r2SCAN on HSE06 geometries run on alpha-GaN, point defect Mn_Ga, defect charge 0, total spin 2, approximate point group C3v finished: net spin on all the Ga atoms = 0.12 electrons, net spin on all the Mn atoms = 3.70 electrons, net spin on all the N atoms = 0.17 electrons
DD-PBE0 on HSE06 geometries run on InGaZnO4 (P2/m), point defect P_O, S = 1/2 center in charge state 0 on the O site (2 Ga + 2 Zn, d_avg = 2.03 Å), symmetry close to Cs, host with ordered rows of Ga and Zn (remark: this charge is never the stable one) finished: net spin on all the Ga atoms = 0.01 electrons, net spin on all the In atoms = 0.00 electrons, net spin on all the O atoms = 0.31 electrons, net spin on all the P atoms = 0.58 electrons, net spin on all the Zn atoms = 0.10 electrons
HSE06 hybrid DFT run on beta-Ga2O3 (C2/m), Mg on Ga's site, charge 0, spin 1/2, on the Ga site with 6 O at a mean 2.00 Å, about C1 symmetry finished: net spin on all the Ga atoms = -0.02 electrons, net spin on all the Mg atoms = 0.00 electrons, net spin on all the O atoms = 1.02 electrons